trigonal Al5Ag3 [P3m1, No. 156], Zn(Al) (site 6 of 10), 3.33% Zn-doped / DFT (LDA) / N(E) within ~0.4 eV of EF: 0.352 states/eV per atom
trigonal Ti2SiMoC4 [P3m1, No. 156] / WC / N(E) within ~0.4 eV of EF: 0.316 states/eV per atom